Computed values

formula	case	theory	remark	shift in Hf 4f7/2 core ionisation energy relative to hafnium attached to 4 Cl in HfCl₄ gas [eV]	Hf 4f7/2 CLS in the initial-state approximation, relative to Hf bonded to 4 Cl in an isolated HfCl₄ molecule [eV]	electronic relaxation part of the hafnium 4f7/2 XPS shift, referenced to Hf attached to 4 Cl in HfCl₄ vapour [eV]
(001)-oriented monoclinic HfO₂ after surface hydroxylation (7.6 × 10¹⁴ OH/cm² in bridging sites)	Hf atom (in Cl2HHfO; bonded to O and 2 Cl, and to 3 O of the surface) of the adsorbed product of the step O-HfCl3* + H2O → O-HfCl2(OH)* + HCl (earlier: HfCl4 binds at O-H and loses Cl as HCl), coverage 0.95 per nm²	r2SCAN ΔSCF on r2SCAN+rVV10 geometries	not checked against measurements; the product may have lower forms; less sure for a transition metal in a compound	-2.38	-1.35	-1.03